DFT results

With PBEsol, we obtain for S substituting for Cl in a sheet of WO2Cl2 (25% S) (remark: doubtful) a CBM depth below vacuum of 7.0 eV.
Calculations on SrPbTe2 in P-31m with PBEsol yield a Debye temperature from elastic constants of 171.3 K.
With HSE06, we obtain for the (110) surface plane of NaBi3O4Br2 in Amm2 (t_film = 5.9 Å) a calculated band gap of 3.2 eV.
With SG4, we obtain for Sc3RuGa2AlZn2 in Amm2 a D(E) averaged from about 0.4 eV below to about 0.4 eV above E_F of 0.753 states/eV per atom and a ΔH_mix relative to Sc3RuGa2Al3 (P-62m) and Sc3RuGa2Zn3 (P-62m) of 0.095 meV per atom.
Calculations on the (10-10) surface of Pd5Ni in R32 (8.1 Å film) with HSE06 yield a D(E) averaged from about 0.2 eV below to about 0.2 eV above E_F of 0.425 states/eV per atom, a spin polarisation in the vicinity of the Fermi level of -45.74 % and a largest local magnetic moment (spin contribution) of 1.585 μB.
Calculations on a Pt_Pd center in Ti6PdAu in Pm-3 (substituted fraction x = 1/4) with PBEsol yield a substitutional energy of -1.2 eV.
With r²SCAN, we obtain for a neutral Pd-on-Zn antisite (next to 2 Fe, 8 Pd and 2 Zn) in FePd6Zn5 in C2/m (24-atom cell, from the pure elements) a formation enthalpy of 0.5 eV.
With HSE06, we obtain for the (100) surface plane of Na3VBr6 in C2 (t_film = 10.1 Å) (remark: doubtful: the cells may differ in a second way, such as a distortion that only some of them made, so their differences needn't come from the stated change) a calculated band gap of 1.9 eV.
With HSE06, we obtain for ordered CdS0.2Se0.8 in I-4 a unit-cell parameter a of 9.630 Å, a c of 6.092 Å, a theoretical density of 5.349 g/cm³, an average nearest-neighbor distance of 2.607 Å and a smallest interatomic separation of 2.559 Å.
Calculations on a neutral Zr_V center in Zr3V2C5 in C2/m (cell size N_atoms = 30) with r2SCAN+D3(BJ)-ATM yield a D(E) averaged from about 0.4 eV below to about 0.4 eV above E_F of 0.351 states/eV per atom.
With HISS, we obtain for the (11-20) surface plane of Ir2CoPt in R3m (t_film = 4.0 Å) a D(E) averaged from about 0.2 eV below to about 0.2 eV above E_F of 0.322 states/eV per atom, a spin polarisation in the vicinity of the Fermi level of 5.39 % and a largest local magnetic moment (spin contribution) of 2.507 μB.
Calculations on YbAuIn2 in Cmcm with PBEsol (remark: doubtful: two programs disagree under PBEsol) yield a formation enthalpy of -0.6 eV per atom.